Computed values

the AlH(N,N′-dimethylacetamidinato) adsorbate on Al/Sc-terminated Al3Sc(111) (Me-amd: N,N'-dimethylacetamidinate) was studied in r2SCAN+rVV10//rev-vdW-DF2 (remark: the same calculation in rev-vdW-DF2 missed its lab check), where its E_form using solid Al and CH4, NH3 and H2 gases as references equals 2.89 eV.

Within HSE06 + one-dimensional multiphonon theory, a vacancy of C next to a vacancy of C in 4H-SiC in P63mc (on the quasi-cubic site of C and the quasi-cubic site of C, net spin 1 μB at charge +1 and 0 μB at charge 0) (remark: from an extrapolated curve; other routes probably dominate; such values missed their lab check badly, and real capture can be far faster) is found to have an electron-capture cross section of the +1 charge state at 300 K, direct multiphonon process of 5.7e-19 cm², an electron-capture cross section of the +1 charge state at 150 K, direct multiphonon process of 4.5e-19 cm², an electron-capture cross section of the +1 charge state at 450 K, direct multiphonon process of 1.2e-18 cm², an electron capture coefficient Cn at 300 K by direct multiphonon capture, initial charge state +1 of 1.1e-11 cm³/s and a local Arrhenius activation energy of the electron-capture cross-section σn at about 300 K, trap charge +1 before capture of 0.03 eV.

Within ωB97M-V//r2SCAN+rVV10, the reaction Ga(CH3)* + F* + CH4(g) → Ga(CH3)2* + HF(g) at a top Ga atom (originally bonded to 3 N and 3 F) on GaN(0001), with three F for every four top Ga atoms (1.40 nm² cell) (remark: not checked against measurements; a state may be metastable; the polar slab has an unscreened field) is found to have a ΔE_uptake of the ligand of 3.47 eV.

an Ru atom dissolved interstitially in amorphous Nb2O5 (charge +3, mean over cells) was studied in DFT (r2SCAN) (remark: a learned potential made the glass), where its Bader net charge qB of Ru at the top of the migration barrier equals 1.46 e, its M_tot (migration transition state) equals 1 μB, its nearest-neighbour distance of Ru at the migration saddle point equals 1.91 Å and its strain energy of the glass at the transition state of migration equals 4.19 eV.

Within r2SCAN + Landauer transport, Al segregated to the Σ11 (332)[1-10] symmetric tilt GB in face-centred cubic Cu (substituting for Cu, 0.83 solute atoms per nm²) (remark: this method missed its lab check on pure metals' clean boundaries; may not be converged) is found to have a solute contribution to the specific grain boundary resistance of 0.001 fΩ m², an areal resistance of 0.183 fΩ m², a mean electron reflection probability of 17.1 % and an area-normalized Landauer conductance of 0.9302 ×10¹⁵ S/m².

the gas-phase reaction Hf(NMe2)3(NEtMe) → HfH(NMe2)3 + MeN=CHMe was studied in PBE0-D3(BJ) (remark: not checked against measurements; the saddle lies below the separated products), where its ΔH‡ (298 K), one step equals 167.3 kJ mol⁻¹ and its one-step activation entropy at 298 K and 1 bar equals -10 J/(mol K).

An In atom (neighbours O at 2.05, 2.07, 2.09 and 2.10 Å; nearest metal Ga at 3.17 Å; 4.37 Å from the defect) at an O vacancy (charge +1; the missing O was bonded to 1 In and 2 Ga; nearest metals In at 1.7 Å, Ga at 1.8 Å, Ga at 2.3 Å, Ga at 3.2 Å and Ga at 3.6 Å) in InGaZnO4 (amorphous, low density, 4.75 g/cm³) was studied in LAK on r2SCAN geometries (remark: not checked against measurements; a learned potential made the glass; the isotropic part lacks core polarization; this form is never the stable one in HSE06), where its ¹¹⁵In Fermi contact hyperfine coupling equals 59.3 MHz, its ¹¹⁵In A-tensor principal value (smallest by absolute value) equals 57.2 MHz, its middle eigenvalue of the In-115 hyperfine matrix (ordered by magnitude) equals 57.3 MHz and its largest-magnitude principal value of the ¹¹⁵In hyperfine tensor equals 63.6 MHz.

Within r2SCAN with HSE06 band edges, the boron interstitial in Ge (remark: an unsure finite-size correction; a lower state may be missing; the guest may have taken a host atom's site; spin-orbit coupling matters here, and is left out; a charge may not be stable; this method missed its lab check) is found to have a (+1/0) charge transition level above the VBM of 0.45 eV and a (+1/0) charge transition level below the CBM of 0.31 eV.

Within HISS, substitutional N on an O site near the amorphous HfO2/amorphous InGaZn4O7 interface (0.5 Å into the amorphous InGaZn4O7 from interface 1) (remark: one site in one model; a metastable level in HSE06; the same calculation in HSE06 missed its lab check) is found to have an ε(+1/0) − E_VBM, a-InGaZn4O7 of 2.15 eV and an ε(0/-1) − E_VBM, a-InGaZn4O7 of 2.26 eV.

Within scalar-relativistic r2SCAN, a single gas-phase pair of neutral Ga and Xe atoms (lowest electronic state found, the interaction energy over the bare nuclei's repulsion) (remark: not checked against measurements) is found to have a Coulomb screening factor for atoms 0.3 Å apart of 0.124, a Coulomb screening factor for atoms 0.35 Å apart of 0.0977, a Coulomb screening factor for atoms 0.4 Å apart of 0.0785, a Coulomb screening factor for atoms 0.45 Å apart of 0.0622, a Coulomb screening factor for atoms 0.5 Å apart of 0.0497 and a Coulomb screening factor for atoms 0.6 Å apart of 0.0334.

Within r2SCAN+rVV10, an adsorbed Nb monomer on clean θ-TaN(0001) (Ta-terminated) (remark: this method missed its lab check on barriers; the program warned about an electronic state; the slab's magnetism may be an artefact) is found to have an Ed (hopping, easiest direction) of 0.165 eV.

the gas-phase DEA reaction WHCl4 + e⁻ → WHCl3 + Cl⁻ was studied in CCSD(T)//ωB97X-D3(BJ) (remark: not checked against measurements), where its 0 K thermochemical threshold energy equals -0.67 eV.